Calculated properties

| Formula | Theory | Remark | Nearest-neighbor Cr–Te distance in charge state +1 [Å] | Bader charge of Cr for the defect in charge state +1 [e] | Nearest-neighbor H–Mo distance in charge state +1 [Å] | Height of the H atom above the outermost atomic plane (q = +1) [Å] | Bader charge of H for the defect in charge state +1 [e] | Nearest-neighbor Cr–Te distance in charge state 0 [Å] |
|---|---|---|---|---|---|---|---|---|
| Cr substitution at Mo paired with a neighbouring H adatom, free-standing 2D 2H-MoTe2 | HSE06 | the same atoms are lower as another defect; such sites, shapes and spins missed their lab check | 2.66 | 0.84 | 1.73 | 0.03 | -0.21 | 2.63 |